Computed values

Within DFT-HSE06, Fe on Si's site in α-quartz SiO2 (P3221) (charge -2, spin 2, about C2 symmetry, nucleus: O with 2 Si at 1.61 to 1.65 Å, 4.35 Å from the atom with the most spin, mean of 2 alike) is found to have an isotropic ¹⁷O hyperfine coupling a of -0.40 MHz, an axial ¹⁷O hyperfine coupling b (A∥ = a + 2b) of -0.18 MHz, a quadrupole coupling eQVzz/h of ¹⁷O of -4.89 MHz, a field-gradient asymmetry η of 0.32, a net spin on the atom (in its Voronoi cell) of 0.002 electrons and a net p spin on the atom (in its PAW sphere) of 0.001 electrons.